* Zn2GeSn3O6 (#8): DFT (PBEsol) ΔEf -1.24 eV per atom
* Mg2Ga2O2Se3 (P-3m1): HSE06+D3(BJ) calculated Eg (direct) 1.071 eV, hole effective mass (harmonic mean over directions) 0.423 m_e
* thallium copper oxide (TlCu7O4) (#12): DFT (r2SCAN) hole effective mass (harmonic mean over directions) 0.505 m_e
* Mn-Fe-Co compound Mn5Fe2Co7 (#123): PET-OMat-S (machine-learned potential) G_VRH 92.09 GPa, isotropic Young's modulus in the Voigt–Reuss–Hill (VRH) scheme 232.6 GPa, C11 250.3 GPa, C12 120.9 GPa, C13 119.8 GPa, C33 247.6 GPa